Calculated properties

We ran r²SCAN on HSE06 geometries on a B_Si-Fe_i pair in elemental silicon-I (charge +1, spin 2, about Cs symmetry, nucleus: Si with 1 B at 2.10 Å and 3 Si at 2.39 Å, 4.27 Å from the atom with the most spin) (remark: the isotropic part lacks core polarization) and found that its isotropic ²⁹Si hyperfine coupling a is -10.6 MHz and its axial ²⁹Si hyperfine coupling b (A∥ = a + 2b) is -1.12 MHz.

When the (21-30)-plane 180° domain wall of wz-LiI (an IDB* with a kink every 2½ cells, whose step moves those kinks, at +3% biaxial strain across the polar axis) is calculated with r²SCAN+rVV10 (remark: not checked against measurements), the wall energy is 22.4 mJ/m², the barrier for the whole wall to move one step is 14.6 mJ/m², the field that removes the barrier for the whole wall to move at 0 K is 11 MV/cm and the change in polarization across the wall is 39.7 μC/cm².

We ran RPBE//r²SCAN+rVV10 on the reaction F(g) → F(surface) on initially bare RuAl(110), after adsorbing 4.0 F per nm² (1.00 nm² cell) (remark: r2SCAN+rVV10 missed its lab check; a rebuilt layer, which a real surface needn't reach; r2SCAN+rVV10's magnetism here may be an artefact) and found that its mean reaction energy (from zero up to this coverage) is -4.41 eV.

When a surface Cu atom (bonded to 9 Cu, and to 2 C of the adsorbate; 0.2 Å above the adsorbate-free surface's top heavy atom) beside intact adsorbed C2H4 on Cu(111) (clean surface) (coverage 1.14 per nm²) is calculated with RPBE ΔSCF on r²SCAN+rVV10 geometries, the core-level Cu 2p3/2 binding energy (from the Fermi level, calibrated to one measured line) is 933.01 eV and the core-level Cu 2p3/2 binding-energy shift (relative to the substrate's own line) is 0.20 eV.

When interstitial Ti in alpha-Al2O3 (R-3c) is calculated with DD-RSH-CAM (remark: a lower state may be missing; less sure for a partly filled d or f shell; the host's gap may be too wide; this method missed its lab check), the transition level above valence band (+2/+1) is 7.25 eV, the transition level below conduction band (+2/+1) is 2.73 eV, the transition level above valence band (+1/0) is 8.50 eV and the transition level below conduction band (+1/0) is 1.48 eV.

When the gas-phase reaction Ga(iBu)3 → Ga(iBu)2 + iBu is calculated with ωB97M(2)//PBE0-D3(BJ) (remark: not checked against measurements), the bond dissociation enthalpy at 298 K is 311.0 kJ/mol.

When the etch step (*O)2Si(OH)2 + HBr(g) → (*O)2SiBr(OH) + H2O(g) (HBr replacing OH) on α-quartz SiO2(0001) with 9.7 OH per nm², all in geminal Si(OH)2 pairs (1.44 nm² cell) is calculated with ωB97M-V//r²SCAN+rVV10 with a CCSD(T) cluster correction (remark: not checked against measurements), the adsorption energy before reaction (negative if bound) is -0.25 eV, the reaction energy (from the separated reactants to the separated products) is 0.59 eV, the reaction energy (from the separated reactants to the adsorbed products, before desorption) is 0.36 eV and the desorption energy of the gaseous product is 0.22 eV.

We ran r²SCAN on HSE06 geometries on a P_N-V_N pair in wurtzite gallium(III) nitride (charge 0, spin 1/2, about Cs symmetry, nucleus: Ga with 4 N at 1.94 to 1.95 Å, 3.2 Å from the atom with the most spin, mean of 2 alike) (remark: the isotropic part lacks core polarization; in a test radical the isotropic part was over 25% off the all-electron value) and found that its isotropic ⁶⁹Ga hyperfine coupling a is 49.8 MHz and its axial ⁶⁹Ga hyperfine coupling b (A∥ = a + 2b) is 2.29 MHz.

We ran r2SCAN on a Ga atom (neighbours O at 1.85, 1.86, 1.86 and 1.94 Å; nearest metal Ga at 3.03 Å; 6.12 Å from the defect) at an O vacancy holding one H (charge 0; as H on metal; the missing O was bonded to 2 Ga and 1 Zn; nearest metals Ga at 1.7 Å, Ga at 1.8 Å, Zn at 3.1 Å, Zn at 3.4 Å and In at 3.8 Å) in low-density amorphous structure of InGaZnO4 at 5.24 grams per cubic centimetre (remark: not checked against measurements; a learned potential made the glass; this method's Ga and In couplings were 30 to 70% too small in two measured radicals; the isotropic part lacks core polarization; this form is never the stable one in HSE06) and found that its isotropic ⁶⁹Ga hyperfine coupling is 41.5 MHz, its principal ⁶⁹Ga hyperfine value (smallest in size) is 39.4 MHz, its principal ⁶⁹Ga hyperfine value (middle in size) is 39.5 MHz and its principal ⁶⁹Ga hyperfine value (largest in size) is 45.7 MHz.

When the isolated neutral Li–Hf diatomic system (lowest electronic state found, spin-unrestricted) is calculated with scalar-relativistic r²SCAN, the net number of unpaired spins (0.4 Å apart) is 3, the net number of unpaired spins (0.45 Å apart) is 3, the net number of unpaired spins (0.5 Å apart) is 1, the net number of unpaired spins (0.6 Å apart) is 1, the net number of unpaired spins (0.7 Å apart) is 1 and the net number of unpaired spins (0.8 Å apart) is 1.

We ran r²SCAN on r²SCAN+rVV10 geometries on the reaction Si-N + H2O → Si-OH + H-N of one molecule with one Si-N bond in silicon-rich a-SiN:H ([H] = 13 at.%, cell composition Si52N56H16) (lowest found in a search over such bonds) (remark: barely checked against measurements; the glass is a bond-switching model; probably about 0.2 eV too low, to judge by coupled cluster on molecules) and found that its transition-state energy (relative to the free gas and the empty glass) is 0.02 eV.

We ran r²SCAN with a full core hole on an O atom (neighbours Ga at 1.83 Å (which has 4 O), Ga at 1.90 Å (4 O), Zn at 2.08 Å (4 O); 2.48 Å from the defect) at an O vacancy (charge +2; the missing O was bonded to 1 In, 2 Ga and 1 Zn; nearest metals Ga at 2.4 Å, Zn at 2.5 Å, In at 2.5 Å, Ga at 2.8 Å and Ga at 3.6 Å) in In-Ga-Zn oxide (amorphous, 1:2:1 metal atomic ratio) (1 eV broadening, energy scale calibrated to ZnO's measured peak) (remark: not checked against measurements; a learned potential made the glass) and found that its peak cross-section of the O K-edge absorption (1st of 2 peaks) is 1.13 Mb and its peak cross-section of the O K-edge absorption (2nd of 2 peaks) is 0.33 Mb.

We ran r²SCAN-D4/SMD//B3LYP-D4 on water-induced Si–O bond rupture in a low-κ organosilicate modeled as a Si(OSiH3)(CH3)2-OSiH3 cluster in aqueous solution (3 further explicit waters, in pure water, an alternative to the lowest path found, associative path) (remark: this method missed its lab check) and found that its Gibbs energy barrier at 25 °C (largest rise from the reactants or any minimum reached first) is 118.1 kJ/mol.

When the reaction [I]* + HfCl4 → Cl* + [I]HfCl3* at a full inhibitor layer of iodoethane (bound by EtI → C2H5* + I*; 1.7 per nm²), less one molecule per cell, on amorphous HfO2 with 6.7 OH/nm² (1.19 nm² cell, gas at 10 Pa) is calculated with transition-state theory on ωB97M-V//r²SCAN+rVV10 (remark: not checked against measurements; one patch of a glass that a learned potential made; with estimated vibrations), the log10 of the rate constant of the reaction from the adsorbed state in s⁻¹ (250 °C) is -8.7.

When a B_Ge-H_i pair in zinc-blende Si0.5Ge0.5 (F-43m) (an ordered alloy, in its lowest form at each charge) is calculated with DD-r²SCAN (remark: not checked against measurements), the relaxation volume (charge 0) is -9.7 Å³, the slope of the formation energy with tensile biaxial strain in the (001) plane (charge 0) is 68 meV/%, the slope of the formation energy with tensile strain under uniaxial stress along [110] (charge 0, minimum over orientations) is 11 meV/% and the slope of the formation energy with tensile strain under uniaxial stress along [110] (charge 0, maximum over orientations) is 54 meV/%.

When CH3CHCH2(a) → CH2CHCH2(a) + H(a) on the Ni(111) facet is calculated with r²SCAN+rVV10//rev-vdW-DF2 (remark: the same calculation in rev-vdW-DF2 missed its lab check), the activation barrier from the adsorbed reactant is 0.58 eV and the energy of the transition state relative to the gas-phase reactant is -0.73 eV.